DFT results

When ordered Ga<sub>0.5</sub>Al<sub>0.5</sub>Sb (R3m, No. 160) (+2.4% biaxial strain in the (0001) plane, other dimensions held) is calculated with PET-OMAD-S (machine-learned potential), the minimum optical phonon frequency ω<sub>min</sub> at the Γ point (imaginary modes negative) is 52.91 cm⁻¹.
We ran MACE-MPA-0 (machine-learned potential) on Ga<sub>3</sub>P<sub>2</sub>As (I-4m2, No. 119) and found that its V/N is 22 Å^3/atom.
When ordered Ga<sub>0.5</sub>AlIn<sub>0.5</sub>O<sub>3</sub> (R3, No. 146) (+1.5% shear strain between [1-100] and [0001]) is calculated with PET-OMat-S (machine-learned potential), the elastic strain energy is 0.581 meV/atom and the shear stress is 1.235 GPa.
When Na<sub>6</sub>SiWO<sub>8</sub> (P2, No. 3) (-1% biaxial strain in the (100) plane) is calculated with DFT-PBEsol, the elastic strain energy is 1.030 meV/atom and the half-trace of the in-plane stress tensor (compression negative) is -1.433 GPa.
When hexagonal Ag2O (P-3m1) (-2% uniaxial strain along [11-20]) is calculated with DFT-r2SCAN, the DOS at the Fermi level is 0.635 states/eV per atom, the ⟨v<sub>F</sub>⟩ is 3.712 10⁵ m/s, the elastic strain energy is 0.923 meV/atom and the stress along the uniaxial loading direction (positive for tension) is -1.056 GPa.
We ran PET-MAD-S 1.6 (machine-learned potential) on ordered Ta<sub>0.5</sub>Nb<sub>0.5</sub>C (P-3m1, No. 164) and found that its V/N is 11 Å^3/atom.
We ran DFT-PBEsol on TiMoH (Cm) (-2% uniaxial strain along [001]) and found that its computed E<sub>gap</sub> is 0.0 eV.
When MnFe<sub>2</sub>Ni<sub>9</sub> (Cmmm, No. 65) (-1.5% biaxial strain in the (100) plane) is calculated with LAK, the N(E) within ~0.4 eV of E<sub>F</sub> is 0.417 states/eV per atom, the electron spin polarization in an energy window around E<sub>F</sub> is -36.91 % and the largest local magnetic moment (spin contribution) is 3.593 μ_B.